TASK gives a neutral Ta-on-Mg antisite in Mg2Ta2Ir3 (R-3m) (28-atom cell) a density of states within about 0.4 eV of the Fermi energy of 0.284 states/eV per atom.

WC predicts that a neutral Se vacancy (site 3 of 3) in WSn3S4Se4 (Cm) (24-atom cell) has a density of states within about 0.4 eV of the Fermi energy of 0.386 states/eV per atom.

LDA+SOC predicts that the Co_Ni defect in U2Ni2Sn (P4/mbm) (12.5% Co) has a density of states within about 0.4 eV of the Fermi energy of 2.147 states/eV per atom, a net magnetic moment of the simulation cell (spin only) of 3.261 μ_B, a maximum spin magnetic moment on a single atom of 0.430 μ_B and a magnitude of the largest atomic orbital magnetic moment of 0.383 μ_B.

PBEsol predicts that the Co_Pd defect in PdAg5 (Cmmm) (1 in 6) has a density of states within about 0.4 eV of the Fermi energy of 0.363 states/eV per atom, a spin polarization P close to the Fermi level of -22.61 %, a net magnetic moment of the simulation cell (spin only) of 1.594 μ_B and a maximum spin magnetic moment on a single atom of 1.727 μ_B.

r2SCAN gives NbMoCuAl3 (P6_3mc) a density of states within about 0.4 eV of the Fermi energy of 0.339 states/eV per atom and an energy of mixing ΔE_mix (reference states: Nb2CuAl3 and Mo2CuAl3, both in space group P63/mmc) of -18.14 meV/atom.

PBEsol predicts that V6WO12 (R-3) has a density of states within about 0.4 eV of the Fermi energy of 0.596 states/eV per atom, a spin polarization P close to the Fermi level of 81.85 %, a Hill shear modulus of 76.84 GPa, a Hill-averaged Young's modulus of 207.0 GPa, a single-crystal elastic constant C11 of 305.7 GPa and a single-crystal elastic constant C12 of 195.8 GPa.

r2SCAN predicts that AuAg3In (R3m) has a density of states within about 0.4 eV of the Fermi energy of 0.303 states/eV per atom.

OFR2 gives the neutral V_Y defect (8-fold site) in Mg3Y2 (P4/mmm) (40-atom cell) a density of states within about 0.4 eV of the Fermi energy of 0.858 states/eV per atom.